1. FePtF6 (R-3): DFT (r2SCAN) crystal density 5.986 g/cm3, mean nearest-neighbour (NN) spacing 1.963 Å, lattice parameter a 5.017 Å, lattice parameter c 13.93 Å, mean distance between the platinum site and the 6 closest atoms 2.019 Å
2. Sr2AsI (R-3m, rhombohedral): hybrid DFT (HSE06) crystal density 4.311 g/cm3, mean nearest-neighbour (NN) spacing 3.207 Å, lattice parameter a 4.618 Å, lattice parameter c 23.60 Å, mean distance between the iodine site and the 6 closest atoms 3.574 Å
3. Zn5STe4 (R-3m): DFT (r2SCAN) crystal density 6.565 g/cm3, mean nearest-neighbour (NN) spacing 2.772 Å, lattice parameter a 3.932 Å, lattice parameter c 49.26 Å, mean distance between the zinc site and the 6 closest atoms 2.804 Å
4. SnSeTe (C2/m, monoclinic): rVV10 crystal density 6.065 g/cm3, mean nearest-neighbour (NN) spacing 2.927 Å, lattice parameter a 13.13 Å, b lattice parameter 4.231 Å, lattice parameter c 7.348 Å, β angle of the conventional unit cell 119.2 deg
5. AlLu3O (Pm-3m, cubic): DFT-PBEsol crystal density 10.00 g/cm3, mean nearest-neighbour (NN) spacing 2.464 Å, lattice parameter a 4.551 Å, mean distance between the lutetium site and the 2 closest atoms 2.276 Å
6. Cd3HgSeTe3 (Cm, monoclinic): hybrid DFT (HSE06) crystal density 6.147 g/cm3, mean nearest-neighbour (NN) spacing 2.758 Å, lattice parameter a 16.91 Å, b lattice parameter 4.572 Å, lattice parameter c 7.901 Å, β angle of the conventional unit cell 117.8 deg
7. Zn3Ca2S3Te2 (R3m, rhombohedral): hybrid DFT (HSE06) crystal density 3.699 g/cm3, mean nearest-neighbour (NN) spacing 2.510 Å, lattice parameter a 4.312 Å, lattice parameter c 52.51 Å, avg. 1NN shell distance (Ca site) 2.668 Å
8. ZnSiSe (P3m1, trigonal): DFT (r2SCAN) crystal density 5.176 g/cm3, mean nearest-neighbour (NN) spacing 2.596 Å, lattice parameter a 3.605 Å, lattice parameter c 4.915 Å, mean distance between the silicon site and the 6 closest atoms 2.598 Å
9. YMgNaI6 (P312, trigonal): DFT-PBEsol crystal density 4.375 g/cm3, mean nearest-neighbour (NN) spacing 2.955 Å, lattice parameter a 7.473 Å, lattice parameter c 7.044 Å, mean distance between the yttrium site and the 6 closest atoms 2.998 Å
10. Cu4Ag3Rh (Pmm2, orthorhombic): DFT-PBEsol crystal density 10.33 g/cm3, mean nearest-neighbour (NN) spacing 2.604 Å, lattice parameter a 3.788 Å, b lattice parameter 3.913 Å, lattice parameter c 7.381 Å, mean distance between the rhodium site and the 12 closest atoms 2.692 Å
11. Pd7CoSi2 (I4/mmm, tetragonal): DFT (r2SCAN) crystal density 9.579 g/cm3, mean nearest-neighbour (NN) spacing 2.488 Å, lattice parameter a 3.928 Å, lattice parameter c 19.33 Å, avg. 1NN shell distance (Pd site) 2.649 Å
12. Heusler InPd2Mn, under biaxial strain of +1% in the (001) plane: DFT-PBEsol crystal density 10.11 g/cm3, mean nearest-neighbour (NN) spacing 2.733 Å, smallest first-neighbour distance of indium 2.733 Å, d_max from In to its first coordination shell 2.733 Å, strain perpendicular to the (001) plane -1.843 %
13. In2S3 (Cm): hybrid DFT (HSE06) crystal density 3.621 g/cm3, mean nearest-neighbour (NN) spacing 2.426 Å, lattice parameter a 17.00 Å, b lattice parameter 3.975 Å, lattice parameter c 9.738 Å, β angle of the conventional unit cell 114.7 deg [measured: In2S3 (β, I41/amd): density = 4.613 g/cm³ (single crystal)]
14. AlGa4In2P7 (R3m, rhombohedral): DFT (r2SCAN) crystal density 4.091 g/cm3, mean nearest-neighbour (NN) spacing 2.382 Å, lattice parameter a 3.947 Å, lattice parameter c 67.90 Å, mean distance between the phosphorus site and the 4 closest atoms 2.421 Å
15. CSe2 (Pa-3), at 0.5 GPa: HSE06+D3 crystal density 3.028 g/cm3, mean nearest-neighbour (NN) spacing 1.686 Å, minimum pair distance r_min around C sites 1.686 Å
16. PbBa2Br3I3 (P-6, hexagonal): hybrid DFT (HSE06) crystal density 5.660 g/cm3, mean nearest-neighbour (NN) spacing 3.344 Å
17. MnPtHf (I4mm, tetragonal): DFT-PBEsol crystal density 14.65 g/cm3, mean nearest-neighbour (NN) spacing 2.751 Å, lattice parameter a 3.287 Å, lattice parameter c 8.990 Å, mean distance between the platinum site and the 14 closest atoms 2.944 Å
18. Sc2KI6 (P-31m, trigonal): DFT (r2SCAN) crystal density 3.873 g/cm3, mean nearest-neighbour (NN) spacing 3.000 Å, lattice parameter a 7.446 Å, lattice parameter c 7.952 Å, mean distance between the iodine site and the 2 closest atoms 2.936 Å
19. AlSbSSe3 (P1): hybrid DFT (HSE06) crystal density 3.840 g/cm3, mean nearest-neighbour (NN) spacing 2.346 Å, lattice parameter a 6.044 Å, b lattice parameter 6.149 Å, lattice parameter c 6.443 Å, mean distance between the antimony site and the 4 closest atoms 2.461 Å
20. Co2CuIO6 (R3, rhombohedral): DFT (r2SCAN) crystal density 6.214 g/cm3, mean nearest-neighbour (NN) spacing 1.947 Å, lattice parameter a 5.257 Å, lattice parameter c 13.54 Å, mean distance between the cobalt site and the 6 closest atoms 2.011 Å
21. MgPb3S4 (Pmn2_1, orthorhombic): hybrid DFT (HSE06) crystal density 6.364 g/cm3, mean nearest-neighbour (NN) spacing 2.657 Å, lattice parameter a 11.46 Å, b lattice parameter 5.945 Å, lattice parameter c 5.929 Å, mean distance between the magnesium site and the 6 closest atoms 2.856 Å
22. YRuIn5 (P4/mmm): DFT (r2SCAN) crystal density 7.908 g/cm3, mean nearest-neighbour (NN) spacing 2.886 Å, lattice parameter a 4.620 Å, lattice parameter c 7.516 Å, mean distance between the ruthenium site and the 8 closest atoms 2.742 Å
23. Ca3GeO5 (P-43m, cubic): hybrid DFT (HSE06) crystal density 3.486 g/cm3, mean nearest-neighbour (NN) spacing 2.042 Å, lattice parameter a 5.065 Å, mean distance between the calcium site and the 6 closest atoms 2.433 Å [measured: Ca3GeO5 (triclinic, P-1): density = 3.55 g/cm³]
24. CuSr2Ge (R3m, rhombohedral): DFT (r2SCAN) crystal density 3.914 g/cm3, mean nearest-neighbour (NN) spacing 2.856 Å, lattice parameter a 4.337 Å, lattice parameter c 24.33 Å, mean distance between the copper site and the 3 closest atoms 2.504 Å
25. Co4Sc5Sb (P4/mmm, tetragonal), magnetic moments reversed on every other (110) plane: DFT-PBEsol crystal density 5.989 g/cm3, mean nearest-neighbour (NN) spacing 2.700 Å
26. Al3WCo2 (P-4m2, tetragonal): DFT (r2SCAN) crystal density 7.083 g/cm3, mean nearest-neighbour (NN) spacing 2.427 Å, lattice parameter a 3.980 Å, lattice parameter c 5.662 Å, mean distance between the aluminum site and the 4 closest atoms 2.460 Å
27. CrGd2O6 (I-42m, tetragonal): DFT-PBEsol crystal density 6.173 g/cm3, mean nearest-neighbour (NN) spacing 1.933 Å, lattice parameter a 4.084 Å, lattice parameter c 14.92 Å, mean distance between the chromium site and the 4 closest atoms 1.642 Å
28. Pb2Si5C (P3m1, trigonal): DFT (r2SCAN) crystal density 5.412 g/cm3, mean nearest-neighbour (NN) spacing 2.282 Å, lattice parameter a 3.891 Å, lattice parameter c 13.26 Å, mean distance between the lead site and the 4 closest atoms 2.597 Å
29. ZrHfSbAs (P3m1, trigonal): DFT (r2SCAN) crystal density 8.789 g/cm3, mean nearest-neighbour (NN) spacing 2.738 Å, lattice parameter a 3.918 Å, lattice parameter c 26.51 Å
30. Al2MnB2 (P4/mbm, tetragonal): DFT (r2SCAN) crystal density 4.318 g/cm3, mean nearest-neighbour (NN) spacing 2.060 Å, lattice parameter a 5.540 Å, lattice parameter c 3.271 Å, mean distance between the manganese site and the 4 closest atoms 2.244 Å
31. PbHgSe (P3m1, trigonal): DFT-PBEsol crystal density 9.513 g/cm3, mean nearest-neighbour (NN) spacing 2.964 Å, lattice parameter c 5.307 Å, mean distance between the lead site and the 6 closest atoms 3.050 Å
32. GaSeCl (Pmmn): HSE06+D3 crystal density 4.489 g/cm3, mean nearest-neighbour (NN) spacing 2.446 Å, lattice parameter a 3.531 Å, b lattice parameter 5.308 Å, lattice parameter c 7.269 Å, mean distance between the gallium site and the 6 closest atoms 2.523 Å [measured: GaSeCl (phase not stated): density = 3.54 g/cm³]